Calculated properties

trigonal Mg2CdHgTe4 [No. 156]; PBEsol; c13 26.39 GPa; c33 62.54 GPa; c44 10.30 GPa; ν (Hill average) 0.356; isotropic aggregate VP 3.208 km s⁻¹; transverse wave speed cT in a polycrystalline solid 1.517 km s⁻¹